Calculated properties

Compound & Symmetry & Theory & Bulk modulus [GPa] \\
\hline
Zr₂TiC₂ & C2/m & r²SCAN & 174 \\
Ta₃Mo₃B₄ & Amm2 & r²SCAN & 298 \\
ZrS & I41md & r²SCAN & 148 \\
Ta₃MnB₇ & Cmcm & r²SCAN & 313 \\
CsCuZrS₃ & Cmcm & r²SCAN & 44 \\
Sr₂MnAsO₆ & I4/m & r2SCAN+U & 156 \\
CaSc₂Ru & P4/mmm & r²SCAN & 58 \\
BaCu3Al2 & Cmcm & r²SCAN & 69 \\